We ran PBE0 on Si2AsPCl2 (space group P21) and found that its cell volume per atom is 26.9 A^3/atom.
When tetragonal YRu₂Ge₂ (space group I4/mmm, tetragonal) is calculated with DFT (r2SCAN), the D_calc is 8.21 g/cc, the energy above the lowest-energy combination of other phases is -91 meV atom⁻¹, the cohesion energy is 5.60 eV per atom and the electronic density of states at the Fermi level N(E_F) is 0.44 per eV per atom.
When triclinic Cu₃Ga₉O₁₆ (space group P-1, triclinic) is calculated with r2SCAN+U+rVV10, the computed energy gap is 0.95 eV.
When orthorhombic BaAu₂GeS₄ (space group I222, orthorhombic) is calculated with DFT (r2SCAN), the D_calc is 5.97 g/cc, the energy above the lowest-energy combination of other phases is 12 meV atom⁻¹ and the cohesion energy is 3.95 eV per atom.
When rhombohedral NiSnP₂S₆ (space group R3, rhombohedral) is calculated with hybrid DFT (HSE06), the computed smallest direct gap is 1.64 eV.
When the (210) face of cubic Pt₂B (space group Pa-3, cubic) (slab: large) is calculated with the study of adsorption in BEEF-vdW (on RPBE's structures), the BEEF-vdW error estimate for E_ads(H) is 0.09 eV, the BEEF-vdW error estimate for E_ads(S) is 0.20 eV and the BEEF-vdW ensemble uncertainty in the adsorption energy difference between H and S is 0.18 eV.
When Cs4ZnTe5 (space group C2/c) is calculated with r2SCAN+rVV10, the magnetization M is 0.00 μB per atom.
When monoclinic ordered Hg₀.₅Zn₀.₅GeO₃ (space group C2/c, monoclinic) is calculated with DFT (r2SCAN), the ΔH_f is -1.47 eV per atom.